DFT results

LaPd3S4 (Pm-3n), neutral S vacancy, S-rich by r²SCAN => E_f 2.63 eV
Y4HgSe2 (Cmcm), neutral Se vacancy, Se-rich by r2SCAN+rVV10 => E_f 4.58 eV